* C5H5Cl3GaN (P21/c): r2SCAN+D3(BJ) arithmetic mean of the Voigt and Reuss shear moduli 4.45 GPa, Young's modulus E in the Hill approximation 11.63 GPa, Poisson's ratio (Hill) 0.306
* MoZrTi2Te8 (P2/m): r2SCAN+rVV10 (remark: doubtful) arithmetic mean of the Voigt and Reuss shear moduli 19.98 GPa, Young's modulus E in the Hill approximation 49.29 GPa, Poisson's ratio (Hill) 0.234